Simulation summary

DFT-LDA predicts that wurtzite-type AlN with zinc substituted on 4.17% and hafnium on 4.17% of the cation sites (no applied stress, one quasirandom Al$_{44}$Zn$_2$Hf$_2$N$_{48}$ supercell, single-domain homogeneous reversal by way of the h-BN-type structure) (remark: not checked against measurements) has an energy barrier for polarization reversal of 175.2 meV per formula unit, a ΔE between final and initial polarization states, E$_{final}$ − E$_{initial}$, with dopants kept on their original sites of 2.9 meV per formula unit and a switched charge density along c divided by two (P$_s$) of 132.6 μC cm⁻². HSE06 on r2SCAN+rVV10 geometries predicts that polar orthorhombic (Pca21) ZrO$_2$ with Yb on 6.25% of the cation sites and compensating vacancies on 1.56% of the O sites (zero stress, single Zr$_{30}$Yb$_2$O$_{63}$ SQS, homogeneous polarization switching via the tetragonal phase) (remark: not checked against measurements) has an energy barrier for polarization reversal of 30.1 meV per formula unit. HSE06 on r2SCAN+rVV10 geometries predicts that polar orthorhombic (Pca21) HfO$_2$ with Ba on 3.12% of the cation sites and compensating vacancies on 1.56% of the O sites ((001)-oriented film at 0% epitaxial strain, biaxial, one Hf$_{31}$BaO$_{63}$ special quasirandom structure, uniform switching in which polar layers become spacers and vice versa) (remark: not checked against measurements) has an energy barrier for polarization reversal of 47.4 meV per formula unit. HSE06 on r2SCAN+rVV10 geometries gives polar orthorhombic (space group No. 29) HfO$_2$ with Sn on 6.25% of cation sites and uncompensated V_O on 3.12% of the O sublattice (zero stress, single Hf$_{30}$Sn$_2$O$_{62}$ SQS cell, homogeneous polarization switching with polar and spacer layers interchanged) (remark: not checked against measurements; may be too low, as this method's own top may lie elsewhere; another path to the same state is lower) an energy barrier for polarization reversal of 55.1 meV per formula unit. DFT-LDA predicts that wurtzite GaN with Sc on 25% of the cation sites ((0001) film at -2% biaxial strain, one quasi-random Ga36Sc12N48 cell, uniform polarization reversal through the layered hexagonal structure) (remark: not checked against measurements) has an energy barrier for polarization reversal of 505.4 meV per formula unit and a ΔE between final and initial polarization states, E$_{final}$ − E$_{initial}$, with dopants kept on their original sites of 1.4 meV per formula unit. HSE06 on r2SCAN+rVV10 geometries gives polar orthorhombic (Pca21) ZrO2 with Lu on 6.25% of the cation sites and Ta on 6.25% of the cation sites (stress-free, one quasi-random Zr28Lu2Ta2O64 cell, uniform polarization reversal with oxygen crossing the cation planes, through Pbcm) (remark: not checked against measurements) an energy barrier for polarization reversal of 161.6 meV per formula unit. HSE06 on r2SCAN+rVV10 geometries predicts that wz-ZnO with a cation-site Mg concentration of 50% (no applied stress, one quasirandom Zn$_{24}$Mg$_{24}$O$_{48}$ supercell, single-domain homogeneous reversal by way of the h-BN-type structure) (remark: not checked against measurements) has an energy barrier for polarization reversal of 45.4 meV per formula unit. HSE06 on r2SCAN+rVV10 geometries predicts that polar o-HfO$_2$ with 6.25% of the cations replaced by Sr, placed by filling adjacent cation planes normal to its b axis in turn, and 3.12% of the O sites vacant for compensation (uniform P → −P switching, polar ↔ spacer layer conversion, unstressed Hf$_{30}$Sr$_2$O$_{62}$ cell) (remark: not checked against measurements) has an energy barrier for polarization reversal of 89.8 meV per formula unit.